elementary step RhCl(PF₃)₂* + * → Rh(PF₃)₂* + Cl* on Rh(111) | RPBE//rev-vdW-DF2 (remark: this method puts whole depositions too far uphill) | reaction energy relative to isolated adsorbed species, without coadsorbate interactions: -0.27 eV